[r²SCAN] amorphous InGaZnO4, O atom (bonded to 1 In, 1 Ga and 2 Zn; 3.26 Å from the defect) at an O vacancy holding one H (charge -1; as H on metal; the missing O was bonded to 2 Ga and 2 Zn; nearest metals Zn at 2.0 Å, Ga at 2.0 Å, Zn at 2.0 Å, Ga at 2.4 Å and Zn at 3.3 Å) (remark: such values missed their lab check; a learned potential made the glass; metals trap two of the electrons, and in HSE06 such forms are almost never as stable as charge +1): ¹⁷O quadrupole coupling C_Q (eQV_zz/h) = -2.22 MHz, quadrupolar asymmetry parameter η_Q = 0.61